Calculated properties

1. HfSH2 (space group Pmn21): MACE-MPA-0 (machine-learned potential) (remark: without LO-TO splitting) highest zone-center phonon 1338 cm-1
2. CaRu2GeAs (space group I4mm): PET-OMat-S (machine-learned potential) (remark: without LO-TO splitting) highest zone-center phonon 276 cm-1
3. AgCuIn2Te4 (space group I-42m), -2% (001) biaxial strain: PBEsol (remark: without LO-TO splitting) highest zone-center phonon 183 cm-1
4. YIrSi3 (space group I4mm): PBEsol (remark: without LO-TO splitting) highest zone-center phonon 427 cm-1
5. PtCu6Zn (space group P4/mmm): PBEsol (remark: without LO-TO splitting) highest zone-center phonon 242 cm-1
6. NbVO5 (space group Ama2), +1.2% (001) biaxial strain: r2SCAN (remark: without LO-TO splitting) highest zone-center phonon 1050 cm-1
7. PbSn4O9 (space group C2): PBEsol (remark: without LO-TO splitting) highest zone-center phonon 784 cm-1
8. Bi2OS2 (space group P4/nmm), +2.25% [001]/[100] shear strain: HSE06+D3 (remark: without LO-TO splitting) highest zone-center phonon 497 cm-1